Computed values

Hf$_{3}$VS$_{8}$ (P2/m), -1% uniaxial strain along [010]; PBE; mean density of states in a window of roughly ±0.4 eV centred on E$_{F}$: 0.272 states/eV per atom; DOS spin polarization near E$_{F}$: 78.00 %; maximum spin magnetic moment on a single atom: 1.330 μB
PbVO$_{4}$ (I4$_{1}$/amd); r2SCAN; mean density of states in a window of roughly ±0.4 eV centred on E$_{F}$: 0.301 states/eV per atom
Ta$_{2}$Si$_{4}$CGe$_{5}$ (P3m1); PBE; mean density of states in a window of roughly ±0.4 eV centred on E$_{F}$: 0.561 states/eV per atom
L10 MnNi (P4/mmm); PBE (remark: doubtful: the run may have ended in a false, metastable or unconverged electronic or spin state); mean density of states in a window of roughly ±0.4 eV centred on E$_{F}$: 0.899 states/eV per atom; maximum spin magnetic moment on a single atom: 3.034 μB
HgSe$_{2}$ (Pa$\bar{3}$); PBE; mean density of states in a window of roughly ±0.4 eV centred on E$_{F}$: 0.272 states/eV per atom
TeMoO$_{6}$ (P2$_{1}$/m); r2SCAN (remark: doubtful); mean density of states in a window of roughly ±0.4 eV centred on E$_{F}$: 0.126 states/eV per atom
GaTaC$_{2}$ (P3m1), on the lattice of GaVC2; rSCAN; mean density of states in a window of roughly ±0.4 eV centred on E$_{F}$: 0.284 states/eV per atom
VMnFe$_{4}$ (P$\bar{6}$m2), +3% biaxial strain in the (0001) plane; PBEsol (remark: doubtful: the average over energy may be far from the value at the Fermi level itself, and can even change the other way); mean density of states in a window of roughly ±0.4 eV centred on E$_{F}$: 1.329 states/eV per atom; DOS spin polarization near E$_{F}$: -1.30 %